Crystal	Space group	Method	Remark	Result	expt.
RuNdBr(0001) surface	P-3m1	r2SCAN+rVV10	-	work function φ 4.70 eV	-
famatinite Cu3SbS4	-	r²SCAN	-	formation energy from the elements -0.32 eV/atom	formation enthalpy -200 kJ/mol, or -0.259 eV/atom (298 K, EMF)
Al3Se	R-3m	r²SCAN	-	magnetic moment per atom 0.00 μB per atom	-
Ba3BO3As	P63/mmc	HSE06	-	computed E_gap 2.29 eV	-
TlNbTi2	Cmcm	r²SCAN	-	formation energy from the elements -0.05 eV/atom	-
Hf3SiO8	P-43m	r²SCAN	-	bulk modulus K 253 GPa	-
Tl4SeI2(111) surface	Cmce	r2SCAN+rVV10	perhaps lowered by a distortion	specific surface energy 0.16 J/m2	-
double perovskite MoMgBa2O6(110) surface	-	r²SCAN	-	ionisation energy 5.61 eV	-